Calculated properties

HISS gives a substitutional Cl impurity at the O site in RhTaBaO6 (space group P312) (16.7% Cl) (remark: doubtful) a calculated largest energy gap near the Fermi level of 2.770 eV.

DFT-HSE06 gives ordered CdS0.6Te0.4 (space group R3m) an a-axis lattice constant of 4.347 Å, a unit-cell parameter c of 53.47 Å, a density of 5.201 g/cm³, an avg. NN distance rNN of 2.621 Å and a closest atom–atom distance of 2.537 Å.

DFT-PBEsol gives B1 NpS a mean density of states in a window of roughly ±0.4 eV centred on EF of 2.814 states/eV per atom, a spin polarization around the Fermi energy of 78.96 %, an isotropic shear modulus μ (Hill approximation) of 54.98 GPa, an aggregate Young's modulus Y (VRH) of 140.8 GPa, an elastic constant C11 of 308.0 GPa and an elastic constant C12 of 6.40 GPa.

rVV10 predicts that a substitutional Ga impurity at the Te site in smirnite (Bi2TeO5) (1 in 4) has a net spin magnetisation per cell of 0.996 μB and a max. atomic spin moment ms of 0.147 μB.

DFT-PBEsol gives the (010) surface plane of CuPtLa2Mg4 (space group Amm2) (8.7 Å film) a calculated bandgap of 0.0 eV.

PBEsol+DMFT predicts that NbO2 (space group Pnma) has a largest screened d-shell local moment in the paramagnetic phase of 0.215 μB, a maximum short-time (τ = 0) d-shell moment of 1.433 μB and a quasiparticle mass enhancement factor m*/mb of 1.195.

DFT (LDA) predicts that the (11-20) surface plane of 2H-CuYO2 (8.8 Å film) has an E_vac − E_CBM of 2.2 eV.

DFT-r2SCAN gives InAsP2Se6 (space group P21) a calculated bandgap of 1.1 eV.

DFT-r2SCAN predicts that a substitutional In impurity at the Ga site (site 4 of 4) in Al3Ga4N7 (space group Cm) (1 in 8) has an a-axis lattice constant of 13.78 Å, a unit cell dimension b of 3.167 Å, a unit-cell parameter c of 7.757 Å, an avg. dopant–NN distance (4 neighbors) of 2.108 Å and a change in average atomic volume of 2.361 %.

DFT-r2SCAN gives a neutral native Sb interstitial in RbSbS2 (space group P-1) (32-atom cell, from the pure elements) an E_form of 2.2 eV.

As measured, undoped TiO2 (anatase, I41/amd) has a band gap of 3.28 eV (commercial powder, 9 m2/g). DD-RSH-CAM gives a substitutional La impurity at the Ti site in anatase TiO2 (1 in 10) a calculated largest energy gap near the Fermi level of 2.570 eV, a calculated E_LUMO − E_HOMO of 1.013 eV, a net spin magnetisation per cell of 1 μB and a max. atomic spin moment ms of 0.301 μB.

SevenNet-0 (machine-learned potential) predicts that a neutral native Mo interstitial in Mo2TiWSe8 (space group Pmm2) (24-atom cell, from the pure elements) (remark: doubtful: it includes the strain energy of another functional's geometry) has an E_form of 2.9 eV.

DFT-HSE06 predicts that a neutral missing Ni atom in Ni2ZrLaGe2 (space group P-3m1) (24-atom cell) has a mean density of states in a window of roughly ±0.4 eV centred on EF of 0.372 states/eV per atom.

DFT-PBEsol gives VTl2Cl6 (space group Fm-3m) a magnetization M of 0.1 μB per atom.

r²SCAN+rVV10 predicts that a neutral Zr-on-Bi antisite (site 2 of 2) in ZrBi2CaO6 (space group R3) (30-atom cell, from the pure elements) has an E_form of -5.3 eV.

DFT-r2SCAN predicts that a substitutional Zn impurity at the Mg site in CuAg5Mg2 (space group Pbam) (1 in 8) has an a-axis lattice constant of 5.744 Å, a unit cell dimension b of 11.33 Å, a unit-cell parameter c of 4.080 Å, an avg. dopant–NN distance (12 neighbors) of 2.838 Å and a change in average atomic volume of -0.780 %.

DFT-PBEsol gives Au4GeO4 (space group P42/n) an elastic constant C44 of 6.12 GPa, a highest phonon frequency at q = 0 for the cell used in the calculation of 702.2 1/cm, a ν (Hill average) of 0.455 and a longitudinal sound speed in the polycrystalline material of 2.922 km/s.

r²SCAN+rVV10 predicts that Mo2Ag3CuTe8 (space group F222) has an avg. distance from Ag to its 6 NNs of 2.832 Å.

DFT-HSE06 gives CdZn3SeS2Te (space group Imm2) an avg. distance from S to its 4 NNs of 2.440 Å.

DFT-HSE06 gives the (11-20) surface plane of Cu2AgCo3 (space group P3m1) (3.8 Å film) (remark: doubtful: the run may have ended in a false, metastable or unconverged electronic or spin state) a WF of 4.1 eV.

DFT-HSE06 predicts that the (0001) surface plane of BiCo3La3 (space group P63/m) (6.3 Å film) has a magnetization M of 0.0 μB per atom.

SOGGA gives BaY4In5 (space group P4/mmm) (remark: doubtful: it includes the strain energy of another functional's geometry) a ΔHf of -0.5 eV per atom.

vdW-DF2 gives a neutral Se-on-Bi antisite (6-fold site) in Bi4Se2S (space group R-3m) (28-atom cell, from the pure elements) (remark: doubtful: it includes the strain energy of another functional's geometry) an E_form of 1.4 eV.

OFR2 gives SrPtIn4 (space group P21/m) a mean density of states in a window of roughly ±0.4 eV centred on EF of 0.364 states/eV per atom.

DFT-HSE06 gives Si35C34O (space group P3) (remark: doubtful) a calculated E_LUMO − E_HOMO of 0.617 eV.

SG4 predicts that a neutral B interstitial in Sr2Pd4As3 (space group C2) (36-atom cell) (remark: doubtful) has a mean density of states in a window of roughly ±0.4 eV centred on EF of 0.423 states/eV per atom.

DFT-PBEsol gives Sb substituting for Ta in C40 TaSi2 (space group P6422) (16.7% Sb) a mean density of states in a window of roughly ±0.4 eV centred on EF of 0.273 states/eV per atom.

WC predicts that the (001) surface plane of Al6CoRh2Ru3 (space group Immm) (12.5 Å film) has a WF of 4.7 eV.

DFT-PBEsol predicts that Ga4NPAs2 (space group I-42m) has an elastic constant C44 of 67.04 GPa, a ν (Hill average) of 0.256, an empirically estimated Vickers hardness of 7.966 GPa, a longitudinal sound speed in the polycrystalline material of 5.525 km/s, a transverse sound velocity vt of the polycrystalline aggregate of 3.164 km/s and a Debye temperature from elastic constants of 394.6 K.

DFT-r2SCAN predicts that the (100) surface plane of LaBa8 (space group I4/mmm) (12.6 Å film) has a mean density of states in a window of roughly ±0.2 eV centred on EF of 2.022 states/eV per atom.

DFT-r2SCAN gives CrGa2AlO6 (space group R3) an a-axis lattice constant of 4.932 Å and a unit-cell parameter c of 13.35 Å.

r²SCAN+rVV10+SOC gives the (001) surface plane of TlAt (space group Fm-3m) (3.5 Å film) a surface energy per unit area of 0.2 J/m².